MS-PBEl gives the Pb_Ge defect (site 2 of 2) in trigonal Ge1 Y2 (#157) (1 in 9) an average DOS within approximately ±0.4 eV of the Fermi level of 1.169 states/eV per atom.
DFT-HSE06 gives tetragonal ordered TaVSi₂As₀.₅P₁.₅ (#107) an average DOS within approximately ±0.4 eV of the Fermi level of 0.162 states/eV per atom and an excess enthalpy over a mechanical mixture of P4mm TaVSi₂As₂ and P4mm TaVSi₂P₂ of 18.41 meV/atom.
DFT-PBEsol predicts that monoclinic Al5 Ti2 Zr1 (#12) (remark: doubtful: it relaxed to a cell whose proportions differ from the given one's by over 8%) has an average DOS within approximately ±0.4 eV of the Fermi level of 0.530 states/eV per atom.
vdW-DF-cx predicts that the Y_La defect in tetragonal Co1 In5 La1 (#123) (1 in 4) has an average DOS within approximately ±0.4 eV of the Fermi level of 0.477 states/eV per atom.
vdW-DF2 predicts that a neutral Cu interstitial in ZrTa2Pt2Se10 (P3m1) (45-atom cell) has an average DOS within approximately ±0.4 eV of the Fermi level of 0.274 states/eV per atom.
r2SCAN+rVV10 gives the Se_Te defect (site 1 of 3) in monoclinic Sn5 Te6 (#12) (1 in 18) an average DOS within approximately ±0.4 eV of the Fermi level of 0.473 states/eV per atom.
DFT-HSE06 gives hexagonal Ca1 Ge1 In1 (#194) an average DOS within approximately ±0.4 eV of the Fermi level of 0.160 states/eV per atom.
HSE03 predicts that tetragonal Ag2 Au1 Sn1 (#123) has an average DOS within approximately ±0.4 eV of the Fermi level of 0.267 states/eV per atom.